Computed values

Compound  Symmetry  Method  K_0 [GPa]
Al4Nb3C6  R-3m  PET-OMat-S (machine-learned potential)  208